Ca3 Cu3 Ga6 Si1 Sn2 (C2)
functional: DFT (PBEsol)
remark: doubtful: the cell and its end members may not have kept one structure
energy of mixing from CaCuGa2Si and CaCuGa2Sn in the Imm2 structure: 4.533 meV/atom